Simulation summary

Task: estimate the r²SCAN result for Na-doped Cu.
Answer: composition dependence of the stacking fault energy ∂γ_SFE/∂c -2.10 mJ/m² per at.%, SFE of the pure metal 51.1 mJ/m² and solute misfit volume 7.10 Å³